DFT results

- cubic boron arsenide (F-43m), beryllium-vacancy pair (BeB–VB), charge-state-specific ground-state geometry: DD-r²SCAN (remark: the spin is unsure; not checked against measurements) acceptor ionization energy (0/-) 0.44 eV, pressure dependence of the (0/-1) level above E_V, d(E_T − E_V)/dP -7 meV/GPa, pressure coefficient of the energy separation from the (0/-1) level up to the CBM 1 meV/GPa
- 4H-silicon carbide (P63mc), arsenic-hydrogen pair (As_Si–H_i), at a hexagonal (h) Si lattice site, total spin moment 0 μB in the +2 charge state and 1 μB in the +1 charge state, a metastable rather than ground state in the +1 charge state: r²SCAN (remark: a lower electronic state was found; one charge is never the lowest (negative U); the pair isn't bound at some charges; one vibration describes it poorly; such values missed their lab check) mean number of phonons emitted (Huang–Rhys factor) on relaxing in charge state +2 from the charge +1 geometry 17, 1D effective phonon energy ħΩ, charge +2, +2/+1 CCD 141 meV, 1D effective phonon energy ħΩ, charge +1, +2/+1 CCD 73 meV
- α-stannous oxide (P4/nmm), vacancy-hydrogen pair (V_O–H_i), charge +1, atom: Sn with 3 O at 2.16 to 2.20 Å, 2.3 Å from the defect: PBEsol ΔSCF on r²SCAN geometries (remark: such values missed their lab check, which had only other elements; the H fills the vacancy) Sn 3d core-level shift relative to the perfect crystal 0.16 eV
- surface reaction N2H4(ads) + Cl(ads) → NH2NH(ads) + HCl(ads) on Rh(211) bearing 5.6 preadsorbed Cl per nm², surface cell area 1.07 nm²: optB88-vdW//rev-vdW-DF2 (remark: the same calculation in rev-vdW-DF2 missed its lab check on clean surfaces' barriers) E_a relative to separately adsorbed reactants 1.54 eV, E_TS − E(separately adsorbed products) 0.78 eV, ΔE_TS relative to the clean surface (gas-phase reference for both) 0.73 eV
- a-HfO2 on a-SiO2, Hf atom (bonded to 1 H at 1.83 Å and 6 O at 2.05 to 2.38 Å; bonded to the added H; 0.1 Å into the amorphous SiO2 from the interface) at interstitial H (charge -1; 1.8 Å into the amorphous SiO2 from the interface) in a stack: r²SCAN ΔSCF on HSE06 geometries (remark: atoms' shifts narrowly missed their lab check; one small model of the interface; the frozen core made Hf's shifts 21% too large in test molecules; includes this model's interface dipole) hafnium 4f binding energy minus its average over the interior of the amorphous HfO2 lacking the defect -0.18 eV
- dehydrated a-SiO2 surface carrying free OH groups (1.4 per nm²) alongside strained, exposed Si atoms, N atom (bonded to 2 C and Si, and to Si of the surface) of intact adsorbed SiH(NMe2)3, adsorbed at a surface density of 0.69 × 10¹⁴ per cm²: r²SCAN ΔSCF on r²SCAN+rVV10 geometries (remark: its lab check passed, but had no case like this; one small patch, and a learned potential made the glass; the surface is metastable, as it has a lower form; at best metastable, as a reacted form is lower) N 1s binding energy (referenced to the vacuum level of the adsorbate-free surface, calibrated to one measured line) 406.21 eV
- 3C-gallium(III) phosphide, lithium dopant on a gallium site (LiGa), charge -1, spin 1/2, about C3v symmetry, nucleus: Ga with 4 P at 2.33 to 2.38 Å, 6.01 Å from the atom with the most spin, mean of 3 alike: DD-PBE0 on HSE06 geometries atomic spin population (Voronoi partitioning) 0.009 electrons
- the aqueous reaction H2O + Zr(OH)3(OZrF2(OH)) → ZrF2(OH)2 + Zr(OH)4, undissociated molecules at 1 mol/L in pure water, no explicit solvent: ωB97M-V/C-PCM//B3LYP-D4 (remark: checked against only a few measurements) free-energy change ΔG from reactants to products at 25 °C -4.8 kJ/mol
- the reactant complex of the gas-phase ligand exchange Ir(cod)Cp + AlCl3 → Ir(cod)Cl + AlCpCl2, singlet; cod: 1,5-cyclooctadiene: ωB97X-D3(BJ) entropy relative to the separated reactants at 298 K and 1 bar -176.8 J/(mol K), total Hirshfeld charge of the reactant 1 fragment 0.35 e
- rutile TiO2 (P42/mnm), Pt on Ti's site, charge +2, spin 1, about C1 symmetry, nucleus: O with 3 Ti at 1.92 to 1.99 Å, 2.77 Å from the atom with the most spin, mean of 2 alike: DD-PBE0 on HSE06 geometries Fermi contact hyperfine coupling a_iso of ¹⁷O -0.95 MHz, anisotropic ¹⁷O hyperfine coupling constant b (A∥ = a + 2b) -1.65 MHz, atomic spin population (Voronoi partitioning) 0.018 electrons
- non-crystalline In–Ga–Zn oxide with [In]:[Ga]:[Zn] = 2:1:3, In atom (bonded to 6 O; to 5 O without the defect; 3.06 Å from the defect) at an O vacancy (charge +2; the missing O was bonded to 2 In and 1 Zn; nearest metals Zn at 2.4 Å, Zn at 2.6 Å, In at 2.7 Å, In at 3.0 Å and In at 3.1 Å): LAK on r²SCAN geometries (remark: such values missed their lab check, which had only other elements; a learned potential made the glass) QCC C_Q for In-115 374 MHz
- gaseous Pd(OH)(Me-amd)⁺, doublet, cation of: (N,N'-dimethylacetamidinato)(hydroxo)palladium: ωB97X-D3(BJ) Hirshfeld partial charge on palladium 0.72 e, q_Hirshfeld(OH) -0.27 e, net Hirshfeld charge on the N,N'-dimethylacetamidinato (Me-amd) ligand 0.55 e, Hirshfeld N_α − N_β for the Pd atom 0.10, integrated spin density on the OH ligand (Hirshfeld partitioning) -0.03, Hirshfeld spin population on the N,N'-dimethylacetamidinato ligand 0.93